2H-phase WS₂ (P63/mmc) with 1% As-for-S substitution (dopant concentration 3.7×10²⁰ cm⁻³), bulk layered material, ordered neutral dopants, lattice constants fixed at pristine r2SCAN+rVV10 values, SOC neglected / r2SCAN on r2SCAN+rVV10 geometries (remark: not checked against measurements) / energy of the conduction valley at 0.25 of the way from K to H relative to the band edge (undoped host) 0.169 eV / change on doping in the energy of the conduction valley at 0.25 of the way from K to H relative to the band edge 0.004 eV
pristine tungsten (110) substrate, surface W atom (bonded to 10 W, and to N of the adsorbate; 0.1 Å above the adsorbate-free surface's top heavy atom) beside intact adsorbed pyridine, θ = 0.88 nm⁻² / r2SCAN ΔSCF on r2SCAN+rVV10 geometries (remark: its lab check passed, but had no case like this) / core-level W 4f7/2 binding energy (from the Fermi level, calibrated to one measured line) 31.45 eV / core-level W 4f7/2 binding-energy shift (relative to the substrate's own line) 0.06 eV / initial-state part of the W 4f7/2 shift (relative to the substrate's own line) 0.16 eV / final-state (screening) part of the W 4f7/2 shift (relative to the substrate's own line) -0.10 eV
amorphous form of InGaZnO₄, O atom (bonded to 1 In, 2 Ga and 1 Zn; 3.66 Å from the defect) at an O vacancy (charge +2; the missing O was bonded to 2 In and 2 Zn; nearest metals Zn at 2.1 Å, In at 2.3 Å, In at 2.4 Å, Zn at 2.6 Å and Ga at 3.2 Å) / HSE06 on r2SCAN geometries (remark: such values missed their lab check; a learned potential made the glass) / quadrupole coupling C_Q of ¹⁷O 3.29 MHz
non-crystalline In–Ga–Zn oxide with [In]:[Ga]:[Zn] = 1:4:1, Ga atom (bonded to 4 O at 1.82 to 1.85 Å), defect-free, melt-quenched sample 1 / r2SCAN with semicore states (remark: such values missed their lab check; a learned potential made the glass) / quadrupole coupling C_Q of ⁷¹Ga 21.5 MHz
bare TiN(100) surface, reaction [C6H5N]H* + Ru(EtCp)(dmpd) → [C6H5N]Ru(EtCp)* + Hdmpd (Ru(EtCp)(dmpd) = (2,4-dimethylpentadienyl)(ethylcyclopentadienyl)ruthenium) at a full inhibitor layer of aniline (bound by aniline → C6H6N* + ½ H2; 4.5 per nm²), less one molecule per cell,, 10 Pa gas pressure, 1.78 nm² cell / transition-state theory on rev-vdW-DF2//r2SCAN+rVV10 (remark: not checked against measurements; from a constrained structure, not a true saddle; its electronic state is in doubt; the final products' energy is unknown; with estimated vibrations) / log10 of the net rate per site in s⁻¹, ignoring competing reactions (150 °C) -51.9 / log10 of the net rate per site in s⁻¹, ignoring competing reactions (250 °C) -42.3 / log10 of the net rate per site in s⁻¹, ignoring competing reactions (350 °C) -35.7
gas-phase abstraction Mo(N(CH3)2)4 + OH → Mo(CH3NCH2)(N(CH3)2)3 + H2O / transition-state theory with Eckart tunneling on r2SCAN-D4//ωB97X-D3(BJ) (remark: not checked against measurements; in ωB97M-V at 300 °C it's limited by collisions, so only an upper bound; spin-contaminated; part of the path wasn't followed, so the barrier may be higher; overstated, as the saddle lies below the reactants) / log10 of the rate constant in cm³ molecule⁻¹ s⁻¹ (100 °C, high-pressure limit) -9.3 / log10 of the rate constant in cm³ molecule⁻¹ s⁻¹ (200 °C, high-pressure limit) -9.2 / log10 of the rate constant in cm³ molecule⁻¹ s⁻¹ (300 °C, high-pressure limit) -9.2 / log10 of the rate constant in cm³ molecule⁻¹ s⁻¹ (400 °C, high-pressure limit) -9.1
surface reaction COOH(ads) → CO(ads) + OH(ads) on Mo/N-terminated β-Mo₂N(001) / optB88-vdW//rev-vdW-DF2 (remark: not checked against measurements) / reaction energy (each species adsorbed separately) -0.65 eV
amorphous Al₂O₃ network, reaction Al-O + NH3 → Al-NH2 + H-O of one molecule with one Al-O bond, for one 1.88 Å Al–O bond chosen for its low-energy transition state, attacked Al coordinated by 5 O, leaving O by 3 Al, Al–O–Al angles 94° and 131° to that bond / PBE0-D3(BJ) on r2SCAN+rVV10 geometries (remark: barely checked against measurements; a learned potential made the glass; other bonds change too; probably about 0.2 eV too low, to judge by coupled cluster on molecules; the search is unsure in glasses with a metal; the attacked bond doesn't fully break) / transition-state energy (relative to the free gas and the empty glass) 0.30 eV
Zn(C₂H₅)* + RuOF₄* → Zn(C₂H₅)F* + RuOF₃* on Ru(0001) / harmonic transition-state theory on optB88-vdW//rev-vdW-DF2 (remark: the same calculation in rev-vdW-DF2 missed its lab check on barriers) / log10 of the backward rate constant in s⁻¹ (300 °C, per site at unit coverages) 8.5
gaseous C2H5⁻, singlet, anion of: ethyl radical / ωB97X-D3(BJ) (remark: more diffuse functions might bind the anion more; the ion is at best metastable) / zero-point energy 1.584 eV / lowest harmonic wavenumber 288 cm-1 / highest harmonic wavenumber 3013 cm-1
Mo2C [Pbcn], W migration by the interstitial mechanism, axes a < c < b / HSE06 on r2SCAN geometries (remark: not checked against measurements; a lower path may be missing; a hybrid on so coarse a k-mesh is unreliable in a metal) / migration barrier (within the (001) plane) 1.02 eV
cubic CaF₂, O at the F position / DD-RSH-CAM (remark: the host's gap may be too wide; this method missed its lab check) / transition level above valence band (+1/0) 5.02 eV / transition level below conduction band (+1/0) 8.32 eV / transition level above valence band (0/-1) 7.48 eV / transition level below conduction band (0/-1) 5.86 eV